Computed values

CsCl-type MgRh; r²SCAN; net magnetization 0.00 Bohr magnetons per atom
CaCdTl4 [Cmmm]; PBEsol; net magnetization 0.00 Bohr magnetons per atom
Na2Al2O(BO3)2 [R3]; r²SCAN; net magnetization 0.00 Bohr magnetons per atom
Tm2AlGe3 [Pnma, #62]; r²SCAN (remark: 4f moments left out); net magnetization 0.00 Bohr magnetons per atom
NaNb3S6 [P-31m, #162]; r²SCAN (remark: the magnetic order is undecided); net magnetization 0.03 Bohr magnetons per atom
AgNO3 phase II; r2SCAN+rVV10; net magnetization 0.00 Bohr magnetons per atom
Li7BeB [P-6m2, #187]; r²SCAN; net magnetization 0.00 Bohr magnetons per atom
BaRh4Sn6 [P-6m2, #187]; r²SCAN; net magnetization 0.00 Bohr magnetons per atom
LiCrSe2 [Pnnm]; r²SCAN (remark: the magnetic order is undecided); net magnetization 0.75 Bohr magnetons per atom
OsHgZn2 [I4/mmm]; PBEsol; net magnetization 0.00 Bohr magnetons per atom
CoRu2Al3Ge2 [P-1]; r²SCAN; net magnetization 0.00 Bohr magnetons per atom
CsKCdPb [P2_1/m, #11]; r2SCAN+rVV10; net magnetization 0.00 Bohr magnetons per atom
Rb3TeO4F [P-43m, #215]; r²SCAN; net magnetization 0.00 Bohr magnetons per atom
Ca4LaO(BO3)3 [Cm, #8]; r²SCAN; net magnetization 0.00 Bohr magnetons per atom
SrMgPF [P4/nmm, #129]; r²SCAN; net magnetization 0.00 Bohr magnetons per atom
CaSnSb2 [P4/mmm, #123]; PBEsol; net magnetization 0.00 Bohr magnetons per atom